DFT results

| Formula | Symmetry | System | Method | Remark | Result |
|---|---|---|---|---|---|
| ordered Si0.5Ge0.25Sn0.25 | R-3m | point defect P_Si (next to 1 Si and 3 Sn), site fraction 1/16 | HSEsol | - | DOS near EF (about ±0.4 eV) 0.156 states/eV per atom |
| ordered Cd0.75Hg0.25Se0.5S0.5 | Amm2 | - | r2SCAN | - | volume per atom 27.3 Å³ per atom |
| Zr3S2Se4 | C2/m | sheet, 2 layers | HSE06+D3(BJ) | doubtful | conduction-band effective mass 0.45 m_0 |
| intermetallic Ca4Cu | P-1 | neutral point defect V_Ca (10-fold site), 30-atom supercell, Cu-rich conditions | SevenNet-0 (machine-learned potential) | doubtful: a label or description may not fit the structure that was computed | formation enthalpy 0.55 eV |
| face-centered cubic iridium | - | - | HSE06 | - | DOS near EF (about ±0.4 eV) 0.706 states/eV per atom |
| intermetallic NiCuAl4 | P-3m1 | neutral point defect V_Al (12-fold site), 24 atoms per supercell | rVV10 | - | DOS near EF (about ±0.4 eV) 0.396 states/eV per atom |
| intermetallic Ti2Ta2Zn(100) slab | Fmmm | film thickness 3.5 Å | PBEsol | doubtful | DOS near EF (about ±0.2 eV) 1.508 states/eV per atom |
| SrScAgSeTe2 | Cmcm | - | HISS | - | calculated maximum gap around the Fermi energy 1.671 eV; calculated energy gap between occupied and unoccupied states 1.671 eV |
| MgZn5GeO8 | Immm | - | PBEsol | - | average distance from Zn to its 6 nearest neighbors 2.133 Å |
| intermetallic RuCoNi2(11-20) slab | P-6m2 | film thickness 5.1 Å | WC | doubtful: it includes the strain energy of another functional's geometry | surface energy 3.10 J m-2 |
| Ta2MoWSe8 | Pm | - | HSE06+D3(BJ) | - | calculated bandgap energy 0.00 eV |
| Zn2SiO4 | I-42m | (100) surface, 9.4 Å film | HSE06 | - | conduction band minimum below the vacuum level 4.70 eV |
| L12 AuCu3 | - | point defect Bi_Au, site fraction 1/8 | r2SCAN | - | unit-cell edge length a 3.764 Å; average distance from the dopant site to its 12 nearest neighbors 2.735 Å; change in average atomic volume 2.520 % |
| MgPtAs (magnesium platinum arsenide) | F-43m | (110) face, film thickness 10.7 Å | r2SCAN+SOC | - | DOS near EF (about ±0.2 eV) 0.370 states/eV per atom |
| NiNbO4 (nickel niobium oxide) | C2/m | (100) face, film thickness 11.4 Å | optPBE-vdW | doubtful: it includes the strain energy of another functional's geometry | surface energy 1.52 J m-2 |
| Fe5CoPt4 | Pmmm | - | HSE06 | - | net spin moment 1.96 μ_B/atom |